Calculated properties

ordered Hg0.5Cd0.5S [Cm], Cu_Cd defect (site 2 of 3), 1 in every 9 substituted by DFT-LDA -> computed HOMO-LUMO gap 0.000 eV
NbP [I4_1md] by MS2 -> computed HOMO-LUMO gap 0.000 eV
Sn2S3Se [Ima2], Te substituting for Se, 1 in 4 by DFT-LDA -> computed HOMO-LUMO gap 0.148 eV
CsK3Hg4Sb4 [P2/m], In substituting for Hg (site 1 of 2), 25% In by DFT (PBE) -> computed HOMO-LUMO gap 0.000 eV
As4GaIn5P2 [P1], Zn_In defect (site 1 of 5), 1 in every 10 substituted by DFT (PBE) -> computed HOMO-LUMO gap 0.000 eV
NiP4Si3 [I-42m], As_Si defect (site 2 of 2), 1 in every 12 substituted by DFT (PBEsol) -> computed HOMO-LUMO gap 0.000 eV
HfTe5, freestanding sheet by DFT (PBE) (remark: doubtful: the k-points may have missed a band edge, or a crossing of bands) -> computed HOMO-LUMO gap 0.151 eV
GaGe17Si6 [P1] by PW91 -> computed HOMO-LUMO gap 0.000 eV
S2Ti [I4_1/amd], Nb_Ti defect, 1 in every 8 substituted by GFN1-xTB (tight binding) -> computed HOMO-LUMO gap 0.000 eV
LiNbF6 [R-3], Ru substituting for Nb, 1 in 4 by HSE06@PBE -> computed HOMO-LUMO gap 3.809 eV, total magnetization of the cell 3 Bohr magnetons, maximum spin magnetic moment on a single atom 2.106 Bohr magnetons
AuCa2N [Cmcm] by DFT (PBE) -> computed HOMO-LUMO gap 0.000 eV
4H-Ge [P63/mmc], neutral Ge vacancy (site 2 of 2), 32-atom cell by DFT (PBEsol) -> computed HOMO-LUMO gap 0.000 eV
B6Ca [Pm-3m], Na_Ca defect, 1 in every 4 substituted by DFT (PBEsol) -> computed HOMO-LUMO gap 0.000 eV
ordered W0.5Mo0.5STe [P3m1], Bi_W defect, 1 in every 4 substituted by PBE+D3(BJ) -> computed HOMO-LUMO gap 0.000 eV
GaAl3N4 [P-42m], neutral N interstitial, under -3% of biaxial strain in the (001) plane, 32-atom cell by HSE06@PBE -> computed HOMO-LUMO gap 1.726 eV, total magnetization of the cell 1 Bohr magnetons, maximum spin magnetic moment on a single atom 0.224 Bohr magnetons
Pb3Se3SnTe [Cm], Sb_Te defect, 1 in every 4 substituted by r2SCAN meta-GGA -> computed HOMO-LUMO gap 0.000 eV
Au2Pb [C2/m], Ag_Au defect (6-fold site), (110)-oriented, in-plane biaxial strain of +2.4%, 1 of 24 sites doped by DFT (PBEsol) -> computed HOMO-LUMO gap 0.000 eV
CuN2TlZr [P-4m2], V_Cu^{0} defect, cell size N_atoms = 40 by DFT (PBEsol) -> computed HOMO-LUMO gap 0.000 eV
ordered GeS0.5Te0.5 [Cm], I_S defect, (100) biaxial strain ε = -2% ({0001} in hexagonal indices), 8.33% I substitution by DFT (PBE) -> computed HOMO-LUMO gap 0.000 eV
As2Ga5InSb4 [P3m1], S_As defect (next to 4 Ga), 1 in every 6 substituted by DFT (PBEsol) -> computed HOMO-LUMO gap 0.000 eV
GeSb2Se2Te2 [R3m], Sb_i^{0} defect, cell size N_atoms = 28 by rVV10 -> computed HOMO-LUMO gap 0.000 eV
PbSeSnTe [R3m], Sb_Sn defect, 1 in every 7 substituted by DFT (PBE) -> computed HOMO-LUMO gap 0.000 eV
B3 AlSb, V_Sb^{0} defect, cell size N_atoms = 32 by HSEsol -> computed HOMO-LUMO gap 0.000 eV
ordered Ge0.9Si0.1 [R3m], P_Si defect, 1 in every 4 substituted by r2SCAN meta-GGA -> computed HOMO-LUMO gap 0.000 eV